First-principles data

| Compound | Symmetry | Case | Functional | Calculated electronic band gap [eV] | experimental value |
|---|---|---|---|---|---|
| A15 V3Si | - | +1.5% equibiaxial strain in (001) | PBE | 0.00 | unstrained V3Si (Pm-3n): band gap = 0 eV (a metal, no gap) |
| TaVO5 | Pm, monoclinic | at 4.5 GPa | HSE06 | 2.24 | - |
| In3AlN4 | P3m1, trigonal | - | r²SCAN | 0.61 | - |
| WV2ReS8 | P-6m2 | +3% shear strain between [1-100] and [0001] | PBE+D3(BJ) | 0.00 | - |